Crystal  Symmetry  System  Method  Remark  Result
Zr2CdN  Cmcm  -  PET-OMat-S (machine-learned potential)  -  bulk modulus B_0 116 GPa
L12 FePt3  Pm-3m  -0.8% biaxial strain in the (001) plane  hybrid DFT (HSE06)  not the ground state  minimum optical phonon frequency ω_min at the Γ point (imaginary modes negative) 112.5 cm^-1